First-principles data

- TiV2CN2 (space group P3m1, trigonal): DFT-PBEsol elastic modulus C13 119.4 GPa, elastic modulus C33 823.5 GPa, elastic modulus C44 142.7 GPa, largest atomic spin magnetic moment 0.296 μ_B, νH 0.246, isotropic aggregate VP 9.736 km/s
- Y3IrCu2Al3 (space group P-62m): PET-OMat-S (machine-learned potential) (remark: without LO-TO splitting) highest Γ-point phonon frequency 303 cm⁻¹
- GaAlAs2 (space group Pmm2): AM05 (remark: doubtful: it includes the strain energy of another functional's geometry) heat of formation -0.38 eV/atom
- HfSn2S4Se2 (space group P-3m1): r²SCAN+D3(BJ) density 5.423 g cm⁻³, ⟨dNN⟩ 2.596 angstrom, length of lattice vector a 3.703 angstrom, length of lattice vector c 18.11 angstrom, average nearest-neighbor distance at the 6-coordinate Sn site 2.630 angstrom
- Sr3Ga2O6 (space group I4/mmm, tetragonal): GW (G0W0 from r²SCAN) calculated Eg 3.00 eV
- TiPt2Ge3 (space group Pm, monoclinic): DFT-PBEsol lowest q = 0 optical phonon frequency ν_opt (minus sign if imaginary) 86.18 cm⁻¹
- Ag2Au2TeSe (space group Cmm2, orthorhombic): rVV10 (remark: doubtful: the gap is so narrow that the bands may be inverted) hole effective mass (harmonic mean over directions) 0.281 m₀
- Hg2SiSe2S2 (space group P1, triclinic): MACE-MPA-0 (machine-learned potential) polycrystalline transverse sound velocity 1.648 km/s, Debye temperature from elastic constants 184.0 K
- FeBiTe (space group P21/c, monoclinic): DFT-PBEsol (remark: doubtful: the cells may differ in a second way, such as a distortion that only some of them made, so their differences needn't come from the stated change; without LO-TO splitting) highest Γ-point phonon frequency 286 cm⁻¹
- BaPdO3 (space group P6322, hexagonal): DFT-PBEsol heat of formation -1.52 eV/atom
- La2Ir (space group Pnnm, orthorhombic): rev-vdW-DF2 DOS within ~0.4 eV of EF 0.896 states/eV per atom
- MgZn4Se5 (space group I-4m2): RS-DDH+SOC calculated Eg 2.59 eV
- Mo2Sn2PtS10 (space group P-3m1): r²SCAN+rVV10 magnetization M 0.02 μ_B/atom
- IrB2 (space group Pmmn): PET-OMAD-S (machine-learned potential) lowest q = 0 optical phonon frequency ν_opt (minus sign if imaginary) 86.31 cm⁻¹
- AgScPbO4 (space group I-4, tetragonal): WC (remark: doubtful: it relaxed to a cell whose proportions differ from the given one's by over 8%) heat of formation -1.40 eV/atom
- SrCu3O4 (space group Cmmm, orthorhombic), [010] axis strained uniaxially by -1.5%: DFT (r2SCAN) longest Sr–neighbour distance in the first coordination sphere 2.634 angstrom, average lateral strain 0.460 %
- Ga6NP2As3 (space group P3m1, trigonal): PET-OMat-S (machine-learned potential) bulk modulus 70 GPa
- Cd3SnSe4 (space group I-42m): hybrid DFT (HSE06) calculated minimum direct band gap 2.146 eV
- antiperovskite Fe3PtN: TPSS DOS within ~0.2 eV of EF 0.750 states/eV per atom, DOS spin polarization near EF -68.05 %, largest atomic spin magnetic moment 2.575 μ_B
- CaCd2ZnTe4 (space group I-4, tetragonal): DFT-PBEsol (remark: doubtful) average ε∞ 7.448, lattice thermal conductivity (κxx + κyy + κzz)/3 at 300 K 1.224 W/m-K, κL perpendicular to c at 300 K 1.331 W/m-K, c-axis lattice thermal conductivity at 300 K 1.009 W/m-K, κl,avg (300 K, no isotope scattering) 1.232 W/m-K, isotropically averaged refractive index n(λ → ∞) 2.729
- Ba2RhPd (space group R3m), +1.5% uniaxial strain along [1-100]: HISS+SOC DOS within ~0.2 eV of EF 0.530 states/eV per atom, mean Fermi speed 3.453 10⁵ m/s, E_strained − E_unstrained 0.977 meV per atom, uniaxial stress σ (positive in tension) 0.535 GPa
- LiBa2NbO6 (space group Fm-3m, cubic): MACE-MPA-0 (machine-learned potential) lowest q = 0 optical phonon frequency ν_opt (minus sign if imaginary) -46.36 cm⁻¹
- Cu2O (space group Pn-3m): hybrid DFT (HSE06) calculated Eg 2.08 eV; vs expt.: band gap = 2.0 eV (0 K)
- ZrPtS3Se (space group Cm): TM (remark: doubtful) hole effective mass (harmonic mean over directions) 0.494 m₀
- ScLa (space group P-6m2, hexagonal): hybrid DFT (HSE06) (remark: doubtful: it includes the strain energy of another functional's geometry) heat of formation 0.15 eV/atom
- PbFe2S4 (space group I4/m, tetragonal): evGW0@r²SCAN calculated minimum direct band gap 1.963 eV
- ReO3-type CaHfF6: DFT-PBEsol lowest q = 0 optical phonon frequency ν_opt (minus sign if imaginary) 31.94 cm⁻¹, average ε∞ 1.939, isotropically averaged refractive index n(λ → ∞) 1.393, Δn (ne − no) 0.000
- Ca5Sb2OTe (space group P4/mmm, tetragonal): DFT-PBEsol elastic modulus C13 23.44 GPa, elastic modulus C33 93.15 GPa, elastic modulus C44 21.95 GPa, νH 0.241, isotropic aggregate VP 4.666 km/s, polycrystalline transverse sound velocity 2.725 km/s
- Hf2Ti3VIn2C2 (space group Fmmm, orthorhombic): DFT (r2SCAN) DOS within ~0.4 eV of EF 0.727 states/eV per atom, highest phonon frequency at q = 0 for the cell used in the calculation 638.5 cm⁻¹
- Ba2CrNbSO5 (space group I4mm, tetragonal): DFT (LDA) (remark: not the ground state; doubtful: it includes the strain energy of another functional's geometry) enthalpy of mixing ΔH_mix from the Fm-3m end members Ba2CrNbO6 and Ba2CrNbS6 151.9 meV per atom
- Li3SH (space group Pm-3m, cubic): SCAN+rVV10 volume 10.7 Å^3/atom
- BaAgO4 (space group P-1): DFT (r2SCAN) volume 15.8 Å^3/atom